Simulation summary

Task: estimate the DFT-LDA result for the (0 1 0) face of Y2BiSbO8 (space group Cmmm) (7.2-Å-thick slab).
Answer: calculated Eg^dir 0.683 eV

Task: estimate the HSE06 hybrid DFT result for the (11-20) face of ordered Li3As0.5Sb0.5 (space group P-6m2) (9.0-Å-thick slab).
Answer: calculated Eg^dir 1.348 eV

Q: What does HISS give for a sheet of MgGa2Te4 (space group R-3m) (1 layer)?
A: The calculated Eg^dir is 1.224 eV.

Q: What does HSE12 give for the (1 1 0) face of GeTe2 (space group I-42d) (12.4-Å-thick slab)?
A: The calculated Eg^dir is 0.963 eV.